Calculated properties

* InLa3Ge (110) [Fmmm], 11.6 Å thick film: HISS work function 3.0 eV
* VCo2Ga3 [P4/mmm], (110) surface, 3.9 Å film: GGA-PBEsol work function 4.6 eV